First-principles data

With r²SCAN+rVV10, we obtain for NbWCo6 (space group P-6m2) a calculated band gap of 0.00 eV.